Simulation summary

formula	symmetry	case	experiment	functional	remark	result
Heusler MgNi$_{2}$Sn	-	-	-	DFT (r2SCAN)	-	net magnetic moment 0.00 μB per atom
In$_{2}$GeTe	#122	compare: mixture	-	RPBE	-	volume in RPBE 35.52 Å³ per atom; formation energy in RPBE -0.175 eV per atom
BaAu$_{2}$Sb$_{2}$	#11	-	-	DFT (r2SCAN)	-	formation energy -0.67 eV per atom
Ni$_{4}$Sb$_{3}$Te$_{5}$	#146	-	-	r2SCAN+rVV10	-	computed band gap 0.00 eV
LaV$_{3}$O$_{9}$(111) surface	#11	-	-	DFT (r2SCAN)	-	adsorption energy of H on an anion -0.59 eV
Si$_{4}$AsTe$_{5}$	#71	-	-	r2SCAN+rVV10	-	density 5.72 g/cm³; energy above competing phases 331 meV/atom; cohesive energy 3.25 eV/atom; states at Fermi level 0.30 per eV per atom
CaGe(BO$_{3}$)$_{2}$	#148	-	-	DFT (r2SCAN)	-	density 3.82 g/cm³; energy above competing phases 6 meV/atom; cohesive energy 6.14 eV/atom
Tl$_{8}$ZrTi$_{7}$W$_{8}$O$_{40}$F$_{8}$(20-1) surface	#8	-	-	DFT (r2SCAN)	-	surface energy 0.66 J/m²
Li2BaSnTe4	I-42m	-	-	r2SCAN+rVV10	-	net magnetic moment 0.00 μB per atom
MgRu$_{2}$O$_{6}$	#136	-	-	r2SCAN+U	-	volume 10.7 Å³ per atom
KMg$_{4}$(PO$_{4}$)$_{3}$	#58	-	-	DFT (r2SCAN)	-	bulk modulus 85 GPa
Mg$_{2}$Ag$_{6}$In	#139	-	-	DFT (r2SCAN)	-	density 8.25 g/cm³; energy above competing phases 29 meV/atom; cohesive energy 2.66 eV/atom; states at Fermi level 0.27 per eV per atom
Hg$_{5}$Se$_{4}$S	#160	-	-	DFT (r2SCAN)	-	net magnetic moment 0.00 μB per atom
NaAgTe	Cmcm	no spin	-	r2SCAN+rVV10	-	density 5.37 g/cm³; cohesive energy 2.80 eV/atom
Bi2Ti4O11	C2/m	Zn on Ti's site	-	the study of a defect (r2SCAN, against HSE06's band edges)	-	defect's formation energy in mid-gap, under the growth that favours it 1.38 eV
Y$_{4}$CdS$_{2}$	#63	-	-	DFT (r2SCAN)	-	elongation of the equilibrium shape 1.11; flatness of the equilibrium shape 1.03; share of the equilibrium shape on its main form of face 52 %; mean surface energy of the equilibrium shape 0.975 J/m²; formation energy of a 5 nm particle -1.237 eV per atom; sphericity of the equilibrium shape 0.90
La$_{2}$PbHO	#119	-	-	r2SCAN+rVV10	-	volume 21.9 Å³ per atom
CeAsO$_{3}$	#14	-	-	hybrid DFT (HSE06)	-	computed band gap 3.67 eV
Cu$_{5}$Ge$_{2}$	#63	F at an interstitial site	-	DFT (r2SCAN)	-	volume that one added F atom takes up 14.2 Å³; change of the cell's net moment with one F atom added 0.00 μB
Y$_{4}$C$_{5}$	#55	dilute B impurity	-	DFT (r2SCAN)	-	heat of solution of B on C's site -0.54 eV; heat of solution of B on C's site at saturation 0.80 eV; change of volume by one atom of B on C's site 3.7 Å³
InSbS$_{3}$	#36	-	-	r2SCAN+rVV10	-	volume 23.8 Å³ per atom
AlB2-type LuB2	P6/mmm	-	-	DFT (r2SCAN)	-	net magnetic moment 0.00 μB per atom
H-phase Ti$_{2}$AlN	-	-	-	r2SCAN+rVV10	-	elongation of the equilibrium shape 1.24; flatness of the equilibrium shape 1; share of the equilibrium shape on its main form of face 42 %; mean surface energy of the equilibrium shape 2.33 J/m²; formation energy of a 5 nm particle -1.084 eV per atom; sphericity of the equilibrium shape 0.94
Ti$_{9}$SnO$_{20}$	#12	-	-	hybrid DFT (HSE06)	-	computed band gap with spin-orbit coupling 3.44 eV
ErBiO$_{3}$(11-20) surface	#161	-	-	DFT (r2SCAN)	on (11−20), nearest to Er and O	barrier to splitting adsorbed H2 in r2SCAN 0.17 eV; transition-state energy for splitting H2 in r2SCAN -0.04 eV
CaSb$_{2}$Te$_{4}$	#166	-	-	hybrid DFT (HSE06)	-	computed least direct gap 0.87 eV; computed band gap with spin-orbit coupling 0.51 eV
Sc$_{2}$Ti$_{3}$Si$_{4}$(001) surface	#14	-	-	r2SCAN+rVV10	-	surface energy 2.23 J/m²
tetragonal Y5AuTe4	I4/m	(001) surface	-	DFT (r2SCAN)	on (001), C next to Y, H to Au and Y	barrier to splitting adsorbed CH4 in r2SCAN 1.06 eV; barrier to splitting gaseous CH4 in r2SCAN 0.886 eV; energy of CH4's fragments side by side in r2SCAN -0.05 eV; transition-state energy for splitting CH4 in r2SCAN 0.89 eV
rutile SnO$_{2}$	-	-	shear modulus = 101.67 GPa (rutile, 298 K, Hill average from single-crystal constants, ultrasonic pulse), Young's modulus = 263 GPa (298 K)	DFT (r2SCAN)	-	shear modulus 99 GPa; Young's modulus 256 GPa
Ga$_{16}$MoSi$_{15}$O$_{48}$	#149	-	-	DFT (r2SCAN)	-	shear modulus 72 GPa; Young's modulus 187 GPa
IrGa3	P42/mnm	-	-	DFT (r2SCAN)	-	density 9.49 g/cm³; energy above competing phases 31 meV/atom; cohesive energy 4.29 eV/atom
La$_{2}$Si$_{3}$O$_{9}$	#15	-	-	hybrid DFT (HSE06)	-	computed band gap 6.87 eV